Calculated properties

We ran PBEsol on Hf3N2 (R3m) (-0.75% biaxial strain in the (0001) plane) and found that its average volume per atom is 13.5 Å3/atom.

When the strontium ruthenium niobium oxide Sr₂RuNbO₆ (No. 87) (+1.5% biaxial strain in (001), no Poisson relaxation) is calculated with HSE06, the largest atomic spin magnetic moment is 0.672 μB.

We ran SevenNet-l3i5 (machine-learned potential) on ilmenite NaNbO₃ and found that its formation energy per atom is -2.43 eV atom⁻¹. Experiment gives NaNbO3 (Pbcm) a formation enthalpy of -1315.9 kJ/mol (298 K).

We ran PBE on NbW2 (P-3m1) and found that its density of electronic states g(E) within roughly 0.2 eV on either side of the Fermi level is 0.449 states/eV per atom and its Fermi velocity averaged over the Fermi surface is 7.802 10⁵ m/s.